[DFT (r2SCAN)] cubic Fe₂TaSn (space group #225): ratio of absorption cross-section to particle volume for a small sphere suspended in water at wavelengths of 400 to 700 nm = 10 μm²/μm³, ratio of absorption cross-section to particle volume for a small sphere suspended in water at wavelengths of 700 to 1350 nm = 4.6 μm²/μm³
[DFT (r2SCAN)] cubic YMgIr₄ (space group #216): 450 nm reflectance = 78 %, 550 nm reflectance = 67 %, 633 nm reflectance = 70 %, 650 nm reflectance = 69 %
[hybrid DFT (HSE06)] trigonal ScInSnCl₆ (space group #149): calculated energy band gap = 3.57 eV
[r²SCAN+rVV10] Ba3Pd2Sb3 (space group Cmcm): density of states at the Fermi level = 0.42 per eV per atom
[DFT (r2SCAN)] monoclinic SrMgIn (space group #12): Sr 4d contribution to N(EF) in states per eV per Sr atom = 0.62, In 5s contribution to N(EF) in states per eV per In atom = 0.033, In 5p contribution to N(EF) in states per eV per In atom = 0.74
[DFT (r2SCAN)] orthorhombic Y₂RhAgAl₄ (space group #38): 3p-projected electron count per Al site in the occupied bands = 2.3, occupied Al 3p band centre relative to EF = -2.75 eV
[DFT (r2SCAN)] monoclinic Zr₂Fe₃Ni₄ (space group #12): volume dependence of the magnetic moment, ∂ln m/∂ln V = 1.20, K = 161 GPa
[DFT (r2SCAN)] trigonal PdPt₂Sn₆ (space group #164): reflection dip wavelength λ_dip = 400 nm, reflectance R(λ_dip) = 53 %
[DFT (r2SCAN)] tetragonal calcium tellurate (space group #88): Te–O nearest-neighbor distance = 1.83 Å, Ca–O nearest-neighbor distance = 2.42 Å
[DFT (r2SCAN)] tetragonal Ba₂Pd₄PtSn₃ (space group #115): mass density = 8.81 g/cm3
[DFT (r2SCAN)] cubic Sc₆Cu₁₆Al₇ (space group #225): ΔEf = -0.40 eV atom⁻¹
[DFT (r2SCAN)] tetragonal Mn₂FeAuN (space group #123): calculated energy band gap = 0.00 eV
[DFT (r2SCAN)] Sr2NiPtZn6 (space group Fm-3m): 3d-projected electron count per Ni site in the occupied bands = 9.1, occupied Ni 3d band centre relative to EF = -2.32 eV, 5d-projected electron count per Pt site in the occupied bands = 9.4, occupied Pt 5d band centre relative to EF = -3.76 eV, 3d-projected electron count per Zn site in the occupied bands = 10, occupied Zn 3d band centre relative to EF = -7.35 eV
[DFT (r2SCAN)] tetragonal Ti₄FeRh₃ (space group #123): product of resistivity and electron mean free path along the least favourable axis = 13.8 ×10⁻¹⁶ Ω m², transport spin polarisation = 25 %
[r²SCAN+rVV10] cubic Fr₂LiEuBr₆ (space group #225), 151Eu Mössbauer parameters: Eu isomer shift relative to EuF₃ = -1.3 mm/s
[r²SCAN+U] trigonal RbPuSnBr₆ (space group #149): average volume per atom = 41.1 Å3/atom